Calculations on a Hf atom (bonded to 6 O at 1.97 to 2.19 Å; 2.4 Å from the defect's centre; 1.2 Å into the monoclinic HfO2 from the interface) at an O vacancy (charge +2; 0.8 Å into the monoclinic HfO2 from the interface) in a stack of layer of (001)-oriented m-HfO₂ with an amorphous SiO₂ underlayer with r2SCAN ΔSCF on HSE06 geometries (remark: atoms' shifts narrowly missed their lab check; one small model of the interface; the frozen core made Hf's shifts 21% too large in test molecules) yield a Hf 4f core-level shift relative to the mean binding energy inside the defect-free monoclinic HfO₂ of 0.77 eV.
With r2SCAN ΔSCF on HSE06 geometries, we obtain for a Hf atom (bonded to 6 O at 1.94 to 2.44 Å; 2.0 Å from the defect's centre; 3.4 Å into the amorphous HfO2 from the SiO2/HfO2 interface nearest the channel's upper face) at an O vacancy (charge +2; 3.5 Å into the amorphous HfO2 from the SiO2/HfO2 interface nearest the channel's upper face) in a stack of (110) silicon with HfO₂ over an interlayer of SiO₂ (remark: atoms' shifts narrowly missed their lab check; one small model of the interface; includes a wider rearrangement of the stack; atoms move off their sites; the defect has rebonded away from its first site; without the defect, a final state kept from drawing electrons into an empty level; a final state kept from drawing electrons into an empty level; the frozen core made Hf's shifts 21% too large in test molecules) a Hf 4f core-level shift (CLS) referenced to the same atom in the defect-free cell of 0.50 eV.
With PBEsol ΔSCF on r2SCAN geometries, we obtain for a defect pair of O-site C and Hf-site Y in HfZrO₄ [Pc] (polar orthorhombic phase, Hf and Zr in alternate (001) planes, charge -1, on the O site with 2 Hf at 2.12 to 2.24 Å and 2 Zr at 2.15 to 2.26 Å, atom: Hf with 6 O at 2.04 to 2.22 Å and 1 C at 2.12 Å, 2.1 Å from the defect) (remark: such values missed their lab check, which had only other elements; the frozen core may make Hf's shifts 10 to 20% too large) a Hf 4f binding energy shift with respect to the pristine bulk of -0.92 eV.